Simulation summary

Sc5Ge3 [Fmmm], neutral H interstitial, 32-atom cell, Ge-rich
functional: r2SCAN+D3(BJ)-ATM
defect formation energy: -1.18 eV

WIrCo2 [Cmcm], (001) surface, 8.3 Å film
functional: DFT (r2SCAN)
mean distance to the nearest neighbour: 2.511 Å
distance between the film's outermost nuclei: 6.290 Å
shortest distance between two atoms: 2.489 Å

ZrPd2O6 [P-31m], (11-20) surface, 7.6 Å film
functional: DFT (r2SCAN)
surface energy: 1.81 J/m2

(11-20)-oriented rhombohedral ordered In0.6Ga0.4P0.4Sb0.6 surface [R3m], film thickness 8.6 Å
functional: HISS+SOC
electron affinity: 3.73 eV

tetragonal ordered Hf0.25Zr0.75O2 [P422]
functional: DFT (PBEsol)
remark: doubtful: the cell and its end members may not have kept one structure
energy of mixing from ZrO2 and HfO2 in the P4/nbm structure: 1.074 meV/atom

orthorhombic CuAg [Pmma]
functional: optB88-vdW
density of states within about 0.4 eV of the Fermi level: 0.312 states/eV per atom
energy of mixing from Ag and Cu in the P63/mmc structure: 107.6 meV/atom

trigonal ordered HfSnS1.5Se2.5 [P3m1], substitutional arsenic impurity at the selenium site (site 3 of 5), substituted fraction x = 1/15
functional: DFT (r2SCAN)
remark: doubtful: it includes the strain energy of another functional's geometry
substitution energy: 2.40 eV

Mg3Cd3STe5 [P3m1], Ga substituting for Cd (next to 3 S and 1 Te), 1 in 12
functional: DFT (PBEsol)
remark: doubtful: the moment doesn't fit the electron count, so bands are partly filled on this k-mesh
net spin moment of the cell: 0.556 μB
largest spin moment on one atom: 0.117 μB

tetragonal Fe6Pt3PdNi2 [P4/mmm]
functional: mBEEF
density of states within about 0.4 eV of the Fermi level: 0.649 states/eV per atom
spin polarisation near the Fermi level: -53.80 %
largest spin moment on one atom: 3.133 μB

D022 TaPd3 [I4/mmm]
functional: HSE12s
density of states within about 0.4 eV of the Fermi level: 0.288 states/eV per atom

orthorhombic Y2Au4Zn5 [Fmmm], neutral gold antisite on the zinc site (site 3 of 3), vs. pure elements, 33 atoms/cell
functional: DFT (r2SCAN)
defect formation energy: 0.29 eV

trigonal ordered Rb0.5K1.5NaAs [P3m1], neutral sodium monovacancy (site 1 of 2), cell size N_atoms = 32
functional: r2SCAN+rVV10
theoretical widest gap near the Fermi level: 0.434 eV
theoretical gap between filled and empty levels: 0.000 eV

VMn3Te8, Ga substituting for Mn in a sheet, 1 in 9
functional: BEEF-vdW
remark: doubtful
net spin moment of the cell: 27.49 μB

(11-20)-oriented trigonal UCu2As2 surface [P-3m1], film thickness 6.0 Å
functional: PET-OMat-S (machine-learned potential)
surface energy: 0.99 J/m2

V3W3Mo2 [Immm]
functional: DFT (PBEsol)
lowest optical phonon at the zone centre (negative if imaginary): 100.1 cm⁻¹

(10-10)-oriented trigonal Pb6STe5 surface [P-3m1], film thickness 3.9 Å
functional: DFT (r2SCAN)
theoretical band gap: 0.58 eV